| Compound | Space group | Theory | Result |
|---|---|---|---|
| Cu3MnSe4 | P-43m | r2SCAN meta-GGA | reflectance (450 nm) 23 %; reflectance (550 nm) 25 %; reflectance (633 nm) 19 %; reflectance (650 nm) 18 % |
| CoPO4 | P21 | r²SCAN+U | mean electron effective mass 14.00 electron masses |
| BaPdO3 | C2/m | r²SCAN shifted to the HSE06 gap | refractive index at long wavelengths 2.32; electronic permittivity 5.39; refractive index at 589 nm 2.44; birefringence at long wavelengths 0.292; birefringence at 589 nm 0.332; Abbe number 15 |
| lithiowodginite (Ta3LiO8) | - | r2SCAN meta-GGA | shear modulus 69.2 GPa; Young's modulus 174 GPa; Poisson ratio 0.26; density 8.19 g/cm³; hydrostatic bulk modulus 119 GPa; universal anisotropy index 0.12 |
| RuCaB4 | Pbam, #55 | r2SCAN meta-GGA | states at the Fermi level per eV per atom of its element (Ca 3d) 0.14; states at the Fermi level per eV per atom of its element (Ru 4d) 1.15; states at the Fermi level per eV per atom of its element (B 2p) 0.15 |
| C14H8O3 | P2_12_12, #18 | r²SCAN+rVV10 | hole mass (along a) 4.2 m_e; hole mass (along b) 18 m_e |
| VTiKF6 | C2/c, #15 | r²SCAN+U | mean spins with what they induce (Ti) 1 μB; mean spins with what they induce (V) 3 μB |
| AgCoSe4 | P2/m | r2SCAN meta-GGA | absorption of a small sphere in water (400 to 700 nm) 15 μm²/μm³; absorption of a small sphere in water (700 to 1350 nm) 3.2 μm²/μm³ |
| PtRu2 | I4/mmm, #139 | r2SCAN meta-GGA | mean Bader basin volume (Ru) 13.2 Å³; mean Bader basin volume (Pt) 16.0 Å³ |
| YPo | Fm-3m, #225 | r²SCAN+rVV10 | reflectance (450 nm) 20 %; reflectance (550 nm) 14 %; reflectance (633 nm) 36 %; reflectance (650 nm) 39 % |
| SrIr4Ge6 | I-42m | r2SCAN meta-GGA | colour CIELAB (L*) 74; colour CIELAB (a*) 0.00; colour CIELAB (b*) -2; colour CIELAB (C*) 2 |
| C15H20BrNO3 | P2_1, #4 | r²SCAN+rVV10 | electron density of states mass 8.4 m_e; effective density of conduction states at 300 K 6.1e+20 per cm³; distance to the next conduction band 0.00 eV; hole mass 11 m_e; hole density of states mass 9.8 m_e; effective density of valence states at 300 K 7.7e+20 per cm³ |
| NbBa3P3O | Pnma, #62 | r²SCAN+rVV10 | hole mass (along c) 0.60 m_e; hole mass (along a) 0.97 m_e; hole mass (along b) 3.4 m_e |
| C6H8N10S2Zn | P-1 | r²SCAN+rVV10 | nearest neighbours (N–H) 1.01 Å; nearest neighbours (C–H) 1.08 Å; nearest neighbours (N–N) 1.15 Å; nearest neighbours (C–N) 1.33 Å; nearest neighbours (C–S) 1.73 Å; nearest neighbours (Zn–N) 1.97 Å |
| Pt2LaCaAs2 | P-3m1, #164 | r2SCAN meta-GGA | unscreened plasma energy of free electrons 3.77 eV; least unscreened plasma energy over polarisations 0.85 eV; lowest plasmon 13.94 eV; plasmonic quality −ε1/ε2 at 633 nm 0.04; sunlight absorbed by an opaque piece 52 %; daylight through a 10 nm film 46 % |
| NaSrAg2Te4 | I4mm | r²SCAN+rVV10 | nearest neighbours (Ag–Te) 2.85 Å; nearest neighbours (Te–Te) 3.13 Å; nearest neighbours (Na–Te) 3.28 Å; nearest neighbours (Sr–Te) 3.33 Å |
| GaZnPt2Ca | I-4m2, #119 | r2SCAN meta-GGA | shear modulus 23.2 GPa; Young's modulus 65.0 GPa; Poisson ratio 0.40; density 10 g/cm³; hydrostatic bulk modulus 101 GPa; universal anisotropy index 0.35 |
| CdCeNa2O4 | P2/m, #10 | r2SCAN meta-GGA | distance to the next valence band 0.00 eV |
| MnMgBi2S4Cl2 | C2/m, #12 | r2SCAN meta-GGA | electron mass (along b) 0.28 m_e; electron mass (at 11° from [10−1]) 1.0 m_e; electron mass (at 5° from [101]) 1.9 m_e |
| Pd9Zr5P7 | Amm2, #38 | r2SCAN meta-GGA | absorption of a small sphere in water (400 to 700 nm) 14 μm²/μm³; absorption of a small sphere in water (700 to 1350 nm) 4.5 μm²/μm³ |
| GaNd3 | Pm-3m, #221 | r2SCAN meta-GGA | unscreened plasma energy of free electrons 4.07 eV; lowest plasmon 12.54 eV; plasmonic quality −ε1/ε2 at 633 nm 0.18; sunlight absorbed by an opaque piece 38 %; daylight through a 10 nm film 17 %; mean interband ε2 from 800 to 2500 nm 34 |
| CoSbSe | P213 | r2SCAN meta-GGA | electrons per atom (filled shells, Co 3d) 7.9; band centre from the valence band top (filled shells, Co 3d) -1.24 eV; electrons per atom (filled shells, Sb 5s) 1.7; band centre from the valence band top (filled shells, Sb 5s) -8.93 eV; electrons per atom (filled shells, Sb 5p) 3.1; band centre from the valence band top (filled shells, Sb 5p) -3.06 eV |
| AuMgF6 | C2/c, #15 | r2SCAN meta-GGA | field gradient Vzz (Mg) -2.15 ×10²¹ V/m²; field gradient's asymmetry (Mg) 0.14; quadrupole coupling size (Mg) 10.3 MHz; highest NQR line (Mg) 3.09 MHz |
| MnRhIrPt | Pmmm | r2SCAN meta-GGA | electrons per atom (filled shells, Pt 5d) 8.9; band centre from the Fermi level (filled shells, Pt 5d) -4.00 eV |